Simulation summary

| Crystal | Space group | Functional | Result | experimental value |
|---|---|---|---|---|
| tetragonal Cs₂Cu₂TiSe₄ | P4₂/mcm, #132 | r2SCAN+rVV10 | density 5.20 g/cm³; energy above competing phases -61 meV/atom; cohesive energy 3.99 eV/atom | - |
| tetragonal FeF₂ | I4₁/amd, #141 | r2SCAN+U | density 3.36 g/cm³; energy above competing phases 224 meV/atom | FeF2 (rutile, P42/mnm): density 4.28 g/cm³ |
| Ba2V3O9 | P21 | r2SCAN+U | calculated least direct gap 1.71 eV | - |
| tetragonal Sc₃CoNi₂Sb₃ | I4̄m2, #119 | PBE | density 6.55 g/cm³; energy above competing phases -5 meV/atom; cohesive energy 4.70 eV/atom; states at Fermi level 0.64 per eV per atom | - |
| orthorhombic BaRh₃P₃ | Fmmm, #69 | PBEsol | volume 20.5 Å³/atom | - |
| monoclinic LiBi₄Br₅ | Cm, #8 | HSEsol | formation energy -0.69 eV/atom | - |
| monoclinic Rb₂MnO₃ | C2/c, #15 | r2SCAN+U | largest atomic moment 2.64 μB; magnetisation 0.00 T; lead of parallel spins over the best other order -65 meV per magnetic atom | - |
| rhombohedral KNiAsO₄ | R3̄, #148 | r2SCAN | net magnetic moment 0.00 μB/atom | - |
| monoclinic BaLaTiMoO₆ | Pc, #7 | r2SCAN | density 6.63 g/cm³; energy above competing phases 52 meV/atom; cohesive energy 6.44 eV/atom | - |
| KMgAl2P3 | Ama2 | r2SCAN | volume 23.4 Å³/atom | - |
| tetragonal LaSn | I4/mmm, #139 | PBE | formation energy -0.74 eV/atom | - |
| monoclinic BrF | Cc, #9 | r2SCAN+rVV10 | net magnetic moment 0.00 μB/atom | - |